DFT results

Calculations on CdHg3Zn3Te7 in R3m, No. 160 (+2.4% biaxial strain in the (0001) plane, other dimensions held) with SevenNet-l3i5 (machine-learned potential) yield an energy difference ΔE with respect to the unstrained lattice of 9.796 meV atom⁻¹ and a ⟨σ∥⟩ (tension positive) of 1.845 GPa.
Calculations on HfZr2Zn3 in I4/mmm (I4/mmm order with 67% unlike pairs) with DFT-PBEsol yield a DOS within ~0.4 eV of EF of 0.474 states/eV per atom and a ΔE relative to the P4/mmm configuration of 0.483 meV atom⁻¹.
Calculations on Ca2CoO3Br in P4/nmm, No. 129 with DFT (LDA) (remark: doubtful: it includes the strain energy of another functional's geometry) yield an enthalpy of formation of -2.36 eV atom⁻¹.
With MACE-MPA-0 (machine-learned potential), we obtain for HfCuPb in Pnma, No. 62 (+1% biaxial strain in the (100) plane) (remark: doubtful: it relaxed to a cell whose proportions differ from the given one's by over 8%) a cell volume per atom of 20.0 A^3/atom.
Calculations on In6AlP3As4 in R3m, No. 160 (at 3 GPa) with DFT (r2SCAN) yield a ΔV/V0 of -3.509 %.
Calculations on Fe5Ga in P4/mmm, No. 123 with optPBE-vdW yield a magnetization M of 1.92 Bohr magnetons per atom.
With SevenNet-l3i5 (machine-learned potential), we obtain for Fe6GaSn in P-6m2 an elastic tensor component C44 of 40.78 GPa, a ν_VRH of 0.349, a polycrystalline P-wave velocity of 4.766 km/s, a S-wave velocity of the polycrystalline material of 2.295 km/s and a Debye temperature ΘD from the average sound velocity of 325.9 K.
With DFT (LDA), we obtain for C16H10HgN4O2 in P-1 (remark: doubtful: it includes the strain energy of another functional's geometry) an enthalpy of formation of -0.15 eV atom⁻¹.
With HSE06+BSE, we obtain for PbMg2As2O8 in R-3, No. 148 an EB of the lowest-lying direct exciton of 0.853 eV, a lowest optically allowed excitonic transition energy of 4.664 eV and a RI at 589 nm (incl. excitons) of 2.055.
Calculations on Y3RuSn3Ge2 in P-62m, No. 189 with hybrid DFT (HSE06) yield an enthalpy of formation of -0.72 eV atom⁻¹.
With DFT (r2SCAN), we obtain for CsRbAg6Te4 in C2/m, No. 12 (+1.6% uniaxial strain along [001], other dimensions held) a calculated Eg (direct) of 2.336 eV.
With rev-vdW-DF2, we obtain for PdTeO3 in P21/m, No. 11 (+2% biaxial strain in the (001) plane) a photon energy at which the absorption coefficient reaches 10 μm⁻¹ of 1.748 eV, a R(589 nm) of 28.48 %, a refractive index at a wavelength of 589 nm of 3.033, a 589 nm extinction coefficient of 0.836, a refractive index at a wavelength of 193 nm of 1.643 and a 193 nm extinction coefficient of 1.493.
With DFT-PBEsol, we obtain for RaCr2Bi2 in I4/mmm, No. 139 (remark: not the ground state) a DOS within ~0.2 eV of EF of 0.612 states/eV per atom, a spin polarization around the Fermi energy of 87.20 %, a largest atomic spin magnetic moment of 3.657 Bohr magnetons and a mL (most magnetic element) of 0.028 Bohr magnetons.
With DFT (LDA), we obtain for ZrVN2 in P3m1, No. 156 (+2% biaxial strain in the (0001) plane, other dimensions held) a DOS within ~0.4 eV of EF of 0.639 states/eV per atom.
Calculations on Ba2AuO2F in R-3m, No. 166 with DFT-PBEsol (remark: doubtful) yield an orientationally averaged effective hole mass (harmonic average) of 3.707 m0.
With HSE06+D3(BJ), we obtain for CaRuAs in P4/nmm, No. 129 an enthalpy of formation of -0.83 eV atom⁻¹.
Calculations on RbNaZnO2 in C2/c, No. 15 with hybrid DFT (HSE06) yield an enthalpy of formation of -1.38 eV atom⁻¹.
Calculations on MgCd2ZnTe4 in Pmm2, No. 25 with vdW-DF3-opt2 yield an electron band mass of 0.09 m0.
With SG4, we obtain for Hg2SiS4 in I-42m, No. 121 an electron band mass of 0.19 m0.
With GFN1-xTB (tight binding), we obtain for brookite TiO2 in Pbca (+0.75% uniaxial strain along [100]) an orientationally averaged effective hole mass (harmonic average) of 3.135 m0, an energy difference ΔE with respect to the unstrained lattice of 0.271 meV atom⁻¹ and a uniaxial tensile stress (negative in compression) of 1.090 GPa. In experiments on unstrained TiO2 (anatase, I41/amd), the hole mass is 0.8 m_e.
With PET-MAD-S 1.6 (machine-learned potential), we obtain for Hg2ZnSSe2 in Cmc21, No. 36 a cell volume per atom of 25.9 A^3/atom.
Calculations on TiCo7 in P-6m2, No. 187 with DFT-PBEsol (remark: doubtful) yield an elastic tensor component C13 of 134.9 GPa, an elastic tensor component C33 of 416.8 GPa, an elastic tensor component C44 of 93.26 GPa, a largest atomic spin magnetic moment of 1.452 Bohr magnetons, a ν_VRH of 0.317 and a polycrystalline P-wave velocity of 6.340 km/s.
With LDA+U, we obtain for Y4HfSi3O14 in R-3m a calculated electronic band gap of 3.87 eV.
Calculations on RhCu2Al4 in Cmmm with hybrid DFT (HSE06) yield a DOS within ~0.2 eV of EF of 0.187 states/eV per atom.